## bare (0001) surface of β-Si₃N₄, etch step *NH2 + *NH → *N + NH3(g) (NH3 forming from NH2 and a neighbouring NH; once the site has reacted with 3 HBr), 1.50 nm² surface cell
transition-state theory on HSE06-D3(BJ)//r²SCAN+rVV10 results
remark: not checked against measurements; the initial surface may have a lower form; the products lie above the transition state; the surface is metastable, as it has a lower form
lg(k/s⁻¹) for surmounting the energy barrier at 25 °C: -3.5
lg(k/s⁻¹) for surmounting the energy barrier at 250 °C: 3.7
lg(k/s⁻¹) for surmounting the energy barrier at 600 °C: 7.5

## α-cristobalite SiO₂(101) surface with a coverage of 4.9 Cl/nm², etch step (*O)3SiCl + HF(g) + NH3(g) → (*O)2SiClF + *OH + NH3(g) (HF breaking the Si-O back bond, with NH3 as the proton's relay), 1.63 nm² surface cell
transition-state theory on r²SCAN+rVV10 results
remark: this method missed its lab check on barriers; the products lie above the transition state
decadic logarithm of the barrier-crossing rate constant in s⁻¹ from the adsorbed state at 25 °C: 0.7
decadic logarithm of the barrier-crossing rate constant in s⁻¹ from the adsorbed state at 250 °C: 5.0
decadic logarithm of the barrier-crossing rate constant in s⁻¹ from the adsorbed state at 600 °C: 7.4

## (110) surface of germanium with every outermost atom terminated by a single hydrogen atom, etch step (*Ge)(*GeH)2Ge(NH2) + HCl(g) → (*Ge)(*GeH)GeCl(NH2) + *GeH2 (HCl breaking the Ge-Ge chain bond), 1.36 nm² surface cell
transition-state theory on r²SCAN+rVV10 results
remark: this method missed its lab check on barriers; a higher saddle may lie on the way; a proton is already shared or passed in the adsorbed state
decadic logarithm of the barrier-crossing rate constant in s⁻¹ from the adsorbed state at 25 °C: -18.8
decadic logarithm of the barrier-crossing rate constant in s⁻¹ from the adsorbed state at 250 °C: -5.1
decadic logarithm of the barrier-crossing rate constant in s⁻¹ from the adsorbed state at 600 °C: 2.3

## otherwise clean InAs(001) with the β2(2×4) reconstruction, reaction AsH2C(CH3)3(g) + CH3* → AsHC(CH3)3* + CH4(g) (exchange with a surface group; the molecule's H atom bonds to the surface group's C atom, and the rest of the molecule stays on the surface) at a surface In atom at the trench's edge, H on an adjacent As, 2.96 nm² surface cell
transition-state theory on rev-vdW-DF2//r²SCAN+rVV10 results
remark: not checked against measurements
log k (base 10, s⁻¹) referenced to the adsorbed state, T = 400 °C: 3.5
log k (base 10, s⁻¹) referenced to the adsorbed state, T = 550 °C: 5.1
log k (base 10, s⁻¹) referenced to the adsorbed state, T = 700 °C: 6.2

## Si(100)-2×1 fully terminated by H–Si–Si–H dimers, reaction Si-H* + Ga(NMe2)3 → Si-Ga(NMe2)2* + HNMe2 (ligand exchange on a hydrogen-ended surface), 1.18 nm² supercell
transition-state theory on HSE06-D3(BJ)//r²SCAN+rVV10 with a ωB97M-V cluster correction results
remark: not checked against measurements
decadic logarithm of the unimolecular rate constant (s⁻¹) for reaction of the adsorbed complex at 100 °C: 1.7
decadic logarithm of the unimolecular rate constant (s⁻¹) for reaction of the adsorbed complex at 200 °C: 4.1
decadic logarithm of the unimolecular rate constant (s⁻¹) for reaction of the adsorbed complex at 300 °C: 5.7
decadic logarithm of the unimolecular rate constant (s⁻¹) for reaction of the adsorbed complex at 400 °C: 6.8

## hydroxylated monoclinic ZrO₂(1̄11) with 2.3 terminal OH, 2.3 bridging OH and 2.3 H₂O per nm², reaction O-H* + Ti(OiPr)4 → O-Ti(OiPr)3* + iPrOH (first ligand exchange), 1.33 nm² surface cell
transition-state theory on rev-vdW-DF2//r²SCAN+rVV10 results
remark: r2SCAN+rVV10 missed its lab check on barriers; the products lie above the transition state
log k (base 10, s⁻¹) referenced to the adsorbed state, T = 100 °C: 5.2
log k (base 10, s⁻¹) referenced to the adsorbed state, T = 200 °C: 6.9
log k (base 10, s⁻¹) referenced to the adsorbed state, T = 300 °C: 7.9
log k (base 10, s⁻¹) referenced to the adsorbed state, T = 400 °C: 8.7

## anatase TiO₂(101) without adsorbates, reaction AlMe2(OiPr) → AlMe(OiPr)* + Me* (dissociative adsorption), 1.16 nm² supercell
transition-state theory on RPBE//r²SCAN+rVV10 results
remark: r2SCAN+rVV10 missed its lab check on barriers; a lower path may exist
decadic logarithm of the unimolecular rate constant (s⁻¹) for reaction of the adsorbed complex at 100 °C: 2.4
decadic logarithm of the unimolecular rate constant (s⁻¹) for reaction of the adsorbed complex at 200 °C: 4.8
decadic logarithm of the unimolecular rate constant (s⁻¹) for reaction of the adsorbed complex at 300 °C: 6.3
decadic logarithm of the unimolecular rate constant (s⁻¹) for reaction of the adsorbed complex at 400 °C: 7.4

## Ru(10-10) with 1.1 F per nm² on its terrace, etch step *RuF3 + *F → RuF4(g) (the Ru is an adatom, and takes F from the terrace), 0.92 nm² cell
transition-state theory on r²SCAN+rVV10 results
remark: not checked against measurements; a higher saddle may lie on the way; r2SCAN+rVV10's magnetism here may be an artefact; the initial surface has a lower form; the products lie above the transition state
decimal logarithm of the rate constant for surmounting the barrier (s⁻¹) at T = 25 °C: 11.1
decimal logarithm of the rate constant for surmounting the barrier (s⁻¹) at T = 250 °C: 11.8
decimal logarithm of the rate constant for surmounting the barrier (s⁻¹) at T = 600 °C: 12.2

## H-saturated Si(001)-(2×1) surface, reaction GeH3SiH3(g) + H* → SiH3* + GeH4(g) (exchange with a surface group; the molecule's Si atom gives one of its own H atoms to the leaving group, and takes the surface's) at a surface Ge atom next to Si, 2.36 nm² supercell
transition-state theory on r²SCAN+rVV10 results
remark: not checked against measurements
decadic logarithm of the unimolecular rate constant (s⁻¹) for reaction of the adsorbed complex at 800 °C: 4.1
decadic logarithm of the unimolecular rate constant (s⁻¹) for reaction of the adsorbed complex at 1000 °C: 5.6

## bare AlSb(110) surface, reaction PH2C(CH3)3(g) → PHC(CH3)3* + H* (dissociative adsorption; PHC(CH3)3 goes to the Al atom and H to the Sb atom) at two bonded surface atoms (bare Al and bare Sb), 1.61 nm² surface cell
transition-state theory on r²SCAN+rVV10 results
remark: this method missed its lab check on barriers
log k (base 10, s⁻¹) referenced to the adsorbed state, T = 400 °C: 2.1
log k (base 10, s⁻¹) referenced to the adsorbed state, T = 550 °C: 4.1
log k (base 10, s⁻¹) referenced to the adsorbed state, T = 700 °C: 5.5

## otherwise clean GaSb(110) surface, reaction C2H5* + H* → C2H6(g) (recombinative desorption) at two top atoms that face each other across a trough (Ga-C2H5 and Sb-H), 1.58 nm² surface cell
transition-state theory on ωB97M-V//r²SCAN+rVV10 results
remark: r2SCAN+rVV10 missed its lab check on barriers
decadic logarithm of the kinetic constant for passing over the barrier, k in s⁻¹, at 400 °C: 2.7
decadic logarithm of the kinetic constant for passing over the barrier, k in s⁻¹, at 550 °C: 4.5
decadic logarithm of the kinetic constant for passing over the barrier, k in s⁻¹, at 700 °C: 5.8

## bare wurtzite ZnO(10-10), reaction SiH2(NEt2)2 → SiH2(NEt2)* + NEt2* (dissociative adsorption), 1.34 nm² cell
transition-state theory on HSE06-D3(BJ)//r²SCAN+rVV10 results
remark: r2SCAN+rVV10 missed its lab check on barriers; a higher saddle may lie on the way; crowded by its periodic images; the saddle may be that of another motion
log k (base 10, s⁻¹) referenced to the adsorbed state, T = 100 °C: -0.5
log k (base 10, s⁻¹) referenced to the adsorbed state, T = 200 °C: 2.4
log k (base 10, s⁻¹) referenced to the adsorbed state, T = 300 °C: 4.3
log k (base 10, s⁻¹) referenced to the adsorbed state, T = 400 °C: 5.6